DFT results

formula	symmetry	system	theory	remark	result
diamond cubic Si	Fd-3m	C on Si's site next to Pt on Si's site, charge -1, spin 1/2, about Cs symmetry, nucleus: Si with 1 Pt at 2.34 Å and 3 Si at 2.36 to 2.41 Å, 2.34 Å from the atom with the most spin, mean of 2 alike	PBEsol on HSE06 geometries	-	net spin within the atom's Voronoi cell 0.034 electrons
monoclinic hafnium oxide	-	N incorporated on the O sublattice paired with C incorporated on the O sublattice (N_{O}–C_{O}), charge 0, spin 1/2, on the O site with 4 Hf at a mean 2.20 Å and the O site with 3 Hf at a mean 2.08 Å, about C1 symmetry, nucleus: C with 1 N at 1.46 Å and 3 Hf at 2.14 to 2.31 Å, part of the defect and with the most spin	r2SCAN on HSE06 geometries	this charge is never the stable one	net spin within the atom's Voronoi cell 0.593 electrons
4H-silicon carbide	No. 186	C vacancy paired with a Si-on-C antisite (V_{C}–Si_{C}), 4H polytype, charge -1, spin 1/2, on the quasi-cubic site of C and the quasi-cubic site of C, about C1 symmetry, nucleus: Si with 4 C at 1.87 to 1.89 Å, 3.17 Å from the atom with the most spin	HSE06 hybrid DFT	-	net spin within the atom's Voronoi cell 0.005 electrons; s contribution to the site's PAW-sphere spin magnetisation 0.002 electrons; integrated p spin density inside the atomic PAW sphere 0.001 electrons
low quartz (silica)	-	interstitial H paired with the Si vacancy (Hᵢ–V_{Si}), charge -2, spin 1/2, about C1 symmetry, nucleus: Si with 4 O at 1.58 to 1.64 Å, 3.71 Å from the atom with the most spin	HSE06 hybrid DFT	-	net spin within the atom's Voronoi cell 0.006 electrons; s contribution to the site's PAW-sphere spin magnetisation 0.002 electrons; integrated p spin density inside the atomic PAW sphere 0.003 electrons; d-orbital spin population in the atom's PAW sphere 0.002 electrons
beta-silicon nitride	-	P incorporated on the Si sublattice paired with O incorporated on the N sublattice (P_{Si}–O_{N}), charge +1, spin 1/2, on the N site with 3 Si at a mean 1.73 Å, about Cs symmetry, nucleus: Si with 4 N at 1.72 to 1.78 Å, 3.07 Å from the atom with the most spin, mean of 2 alike	HSE06 hybrid DFT	this charge is never the stable one	net spin within the atom's Voronoi cell 0.008 electrons; s contribution to the site's PAW-sphere spin magnetisation 0.001 electrons; integrated p spin density inside the atomic PAW sphere 0.002 electrons; d-orbital spin population in the atom's PAW sphere 0.002 electrons